crystal; symmetry; case; method; remark; net magnetic moment of the simulation cell (spin only) [Bohr magnetons]; largest single-site spin moment (m_max) [Bohr magnetons]
PtN2; Pa-3; F substituting for N, 1 in 16; MS-PBEl; doubtful: the moment doesn't fit the electron count, so bands are partly filled on this k-mesh; 1.123; 0.581